theta-Al2O3, pair made of an O-site vacancy and an O-site vacancy (V_O–V_O), charge +1, spin 1/2, on the O site with 3 Al at a mean 1.83 Å and the O site with 3 Al at a mean 1.79 Å, about C1 symmetry, nucleus: Al with 3 O at 1.77 to 1.82 Å, 2.62 Å from the atom with the most spin | HSE06 (remark: this charge is never the stable one; the isotropic part lacks core polarization) | smallest-magnitude principal value of the ²⁷Al hyperfine tensor: 120 MHz | aluminum-27 A-tensor principal value ranked second by magnitude: 122 MHz | largest-magnitude principal component of A(²⁷Al): 145 MHz
Hf2Si2O5N2 (amorphous), reaction Si-O + HBr → Si-Br + H-O of one molecule with one Si-O bond, Si–O scission at a site chosen as representative, 1.59 Å bond, target Si bound to 4 O, leaving-group O shared by 1 Si and 1 Hf with a bridging angle of 129° | PBE0-D3(BJ) on r²SCAN+rVV10 geometries (remark: a learned potential made the glass; the molecule splits at another bond first; the attacked bond doesn't fully break) | calculated Γ-point electronic gap of the cell in the reaction's final state: 5.31 eV
AlAs (space group F-43m), C on As's site at the Al core of the 30° Shockley partial, Burgers vector 1/6⟨112⟩, line along ⟨110⟩, glide plane (111), core structure: glide set, with its core atoms paired along the line, one defect per 16.1 Å of line | HSE06 on r²SCAN geometries (remark: the same calculation in r2SCAN missed its lab check in Si; includes the potential of a charged line, which depends on the cell) | defect–dislocation binding energy at EF = EV + 0.86 eV, positive for attraction: 1.04 eV | defect–dislocation binding energy at EF = EV + 1.83 eV, positive for attraction: 0.15 eV
chd adsorbed on Ru(0001) precovered with 0.6 cymene per nm², 1.59 nm² cell, chd: 1,3-cyclohexadiene, cymene: p-cymene | rev-vdW-DF2 (remark: this method missed its lab check on clean surfaces; the clean surface's cell may differ in width) | weakening of adsorption relative to the clean surface (positive if weaker): 0.31 eV
splitting of the SiH2-Si bond by NH2O⁻ at a (100)-type edge atom of a water-solvated ten-atom silicon cage with dangling bonds saturated by hydrogen, plus 3 explicit H2O, etchant conc. 1 M, proceeding associatively | LC-ωPBE-D3(BJ)/SMD//B3LYP-D4 (remark: this method missed its lab check) | Gibbs free energy of the fourth transition state (H transfer) relative to the separated reactants at 25 °C: 70.2 kJ/mol | relative Gibbs energy of the post-reaction complex (25 °C, separated reactants as zero): -30.1 kJ/mol
gaseous MoCpMe(CO), name: carbonyl(cyclopentadienyl)(methyl)molybdenum | CCSD(T)//ωB97X-D3(BJ) (remark: not checked against measurements) | vertical detachment energy of the anion: 1.67 eV
Ta2C (space group P-3m1), substitutional Ir impurity at the Ta site (Ir_Ta) | r2SCAN | q_Bader(Ir): -0.81 e | local magnetic moment on Ir: 0 μB | trace of the relaxation volume tensor: -3.4 Å³ | minimum Ir-C distance: 2.22 Å
gaseous ClF4, name: chlorine tetrafluoride | binary-encounter-Bethe (BEB) theory on Hartree-Fock orbitals with an ωB97M-V threshold (remark: this method missed its lab check) | maximum total EI cross section: 6.41 Å²